{"formula": "TiHfSi4", "sg": "P2/c", "xc": "DFT (PBEsol)", "minimum distance between any two atoms [Å]": 2.507}
{"formula": "Ba4I7Cl", "sg": "Pm", "xc": "PET-OMAD-S (machine-learned potential)", "transverse elastic wave velocity in the polycrystal [km s⁻¹]": 1.199, "θD^el [K]": 118.2}
{"formula": "chromium disilicide", "sg": "P6422", "case": "(0001)-oriented surface, 10.5 Å film", "xc": "DFT (PBEsol)", "surface formation energy [J m⁻²]": 2.17}
{"formula": "Mo2S3Se", "sg": "Pm", "case": "two-dimensional crystal, 1 layer", "xc": "r2SCAN+D3(BJ)", "remark": "doubtful", "conduction band minimum below the vacuum level [eV]": 4.47}
{"formula": "NiAuLi2O4", "sg": "I-4m2", "case": "(100)-oriented surface, 10.8 Å film", "xc": "PW91", "WF [eV]": 4.95}
{"formula": "LaRu2P2", "sg": "I4/mmm", "case": "Cu substituting for Ru, 1 in 10", "xc": "DFT (PBEsol)", "density of states within about 0.4 eV of the Fermi energy [states/eV per atom]": 0.559}
{"formula": "IrNiSi2", "sg": "Pmn21", "case": "(100)-oriented surface, 5.2 Å film", "xc": "DFT (PBEsol)", "density of states within about 0.2 eV of the Fermi energy [states/eV per atom]": 0.438}
{"formula": "CdGe2SiTe5", "sg": "P3m1", "xc": "rev-vdW-DF2", "density of states within about 0.4 eV of the Fermi energy [states/eV per atom]": 0.520}
{"formula": "TaW2N3", "sg": "Amm2", "case": "C substituting for N (next to 6 W), under -1.5% of biaxial strain in the (100) plane ({0001} on the underlying hexagonal axes), 16.7% C", "xc": "DFT (PBEsol)", "density of states within about 0.4 eV of the Fermi energy [states/eV per atom]": 0.336}
{"formula": "TiSn2S6", "sg": "P-3m1", "xc": "HSE03", "theoretical maximum gap around the Fermi energy [eV]": 0.929, "theoretical E_LUMO − E_HOMO [eV]": 0.929}
{"formula": "V2ZrN3", "sg": "P-3m1", "case": "(10-10)-oriented surface, 5.2 Å film", "xc": "DFT (PBE)", "density of states within about 0.2 eV of the Fermi energy [states/eV per atom]": 0.493}
{"formula": "Sn2KAsBr2", "sg": "P-6m2", "case": "(11-20)-oriented surface, 4.2 Å film", "xc": "DFT (PBE)", "theoretical lowest direct band-gap energy E_dir [eV]": 1.389}